Calculated properties

Compound & System & Method & Remark & Energy change on adsorption of the intact molecule (negative if bound) [eV] \\
\hline
methylated amorphous SiO$_{2}$ with 2.8 Si-CH$_{3}$/nm² and 1.4 OH/nm² (model of SiOCH) & acetic acid adsorbed, lateral cell area: 1.45 nm² & rev-vdW-DF2//r²SCAN+rVV10 & not checked against measurements; a lower, reacted state exists; one patch of a glass that a learned potential made; the slab may have a lower form & -0.79 \\